Simulation summary

At the DFT (r2SCAN) level, Ti5NbIr6 (space group Immm) shows a volume of 15.0 Å³ per atom.